Computed values

ωB97M-V//ωB97X-D3(BJ) gives gaseous TiCl(OH)3 (name: chlorotrihydroxotitanium) a positive-ion energy change on relaxing from the neutral's geometry of -0.61 eV and an energy of the relaxed anion relative to the anion at the neutral geometry of -1.07 eV. DD-r2SCAN gives a pair made of a substitutional N impurity at the O site and a substitutional N impurity at the O site in indium gallium zinc oxide (space group P2/m, #10) (no cation disorder, lowest-energy defect geometry at each charge) (remark: the supercell may bias an open shell's anisotropy; not checked against measurements) a ∂E^f/∂ε$_{biax}$, (001) plane, tensile ε > 0, q = -1, E$_{F}$ = VBM of -70 meV/% and a formation energy strain slope, uniaxial tension ∥ [100], q = -1, E$_{F}$ − E$_{VBM}$ = 0 of -9 meV/%. r2SCAN+rVV10 gives barium-doped HfO$_{2}$, monoclinic P21/c polymorph, 3.12% cation-site substitution, 1.56% of O sites vacant as compensation (in-plane lattice fixed to the polar phase's (111) plane at 0% biaxial strain, most stable orientation of this phase, one Hf$_{31}$BaO$_{63}$ special quasirandom structure) (remark: the monoclinic phase is strongly distorted) a volume per cation of 35.24 Å^3 and an average in-plane normal stress, (σ$_{1}$ + σ$_{2}$)/2, tension positive of 2.2 GPa. ωB97M-V/SMD//B3LYP-D4 predicts that cleavage of the Ga–O bond of Ga(OH)$_{2}$(H$_{2}$O)–OSi(OH)$_{3}$, a molecular model of gallium silicate, by HF together with H$_{3}$O⁺ in water (pathway with the new ligand coordinating to the metal first, 3 additional explicit waters, preformed etchant complex at 1 mol/L) (remark: this method missed its lab check; the metal has fewer neighbors than in many solids, so may react far more easily than its film; the metal may hold too few waters; ωB97M-V's barriers on metals are below measured ones; forms with a further bridge, which can be much lower, were left out) has an effective activation Gibbs energy at 25 °C (maximum rise above the lowest preceding minimum, reactants included) of 39.8 kJ mol⁻¹ and a log10 of the per-bond transition state theory rate in s⁻¹ at 25 °C with 1 M preformed etchant complex of 5.8.